Formula	Symmetry	Functional	Energy of formation [eV per atom]	experimental value
Tl4S3	Pnma	DFT (r2SCAN)	-0.4	-
scheelite-type hafnium germanate	-	HSEsol	-2.8	-
Th₅SrSb₃	#139	r2SCAN+rVV10	-0.8	-
weberite-type TaLa₃O₇	#63	hybrid DFT (HSE06)	-3.5	-
MnFeSi2Te2	C2/m	DFT (r2SCAN)	-0.1	-
Sn₂Ga₂Nb₆KSb₄	#191	r2SCAN+rVV10	-0.2	-
Ge₁₁Si₆	#166	hybrid DFT (HSE06)	0.1	-
Ti₃K₄S₁₄	#15	r2SCAN+rVV10	-1.1	-
SrLaMgTaO6	Pc	DFT (r2SCAN)	-3.4	-
Mo4CoIr3	Pmm2	DFT (r2SCAN)	-0.2	-
Cu₂BiSbS₄	#14	r2SCAN+rVV10	-0.4	-
ReW₇Ba₁₆O₃₉N	#8	hybrid DFT (HSE06)	-2.6	-
Zn₂₄Cd₇MgTe₃₁S	#160	HSEsol	-0.6	-
NiSi2	Fm-3m	DFT (r2SCAN)	-0.4	formation enthalpy -87 kJ/mol
Al₂BaC₂	#139	DFT (r2SCAN)	-0.2	-
AsO2	P21	r2SCAN+rVV10	-1.2	As2O4 (phase not stated): formation enthalpy -176 kcal/mol, or -1.27 eV/atom (298 K)
In₅Ni₃Rb₃	#187	r2SCAN+rVV10	-0.2	-
Y2CrO6	P21/m	DFT (r2SCAN)	-3.0	-
GaBiTeO₆	#163	DFT (r2SCAN)	-1.5	-
ilmenite-type sodium metabismuthate	-	r2SCAN+rVV10	-1.3	-
Sc3TeS	P21/m	DFT (r2SCAN)	-1.3	-
GaAsO4	Pnma	r2SCAN+rVV10	-1.7	GaAsO4 (P3121): formation enthalpy -240.6 kcal/mol, or -1.739 eV/atom (298 K)
Bi₇SbSi₆O₂₄	#146	hybrid DFT (HSE06)	-2.0	-
Hf10TlGa3C6Bi	P3m1	DFT (r2SCAN)	-0.8	-
Ti₇N₈	#160	DFT (r2SCAN)	-1.8	-
Pt₄Li₂GeSi	#123	r2SCAN+rVV10	-0.7	-
Li5In2SbTe2Se2S4	P2	r2SCAN+rVV10	-0.9	-
HfSr₂O₄	#138	PBE0	-3.3	-
Al₇Sb₅Te₃	#160	r2SCAN+rVV10	-0.3	-
Pb₂In₂LaK	#139	r2SCAN+rVV10	-0.4	-
YSiBO₅	#14	DFT (r2SCAN)	-3.2	-
PdScLa	#38	DFT (r2SCAN)	-0.5	-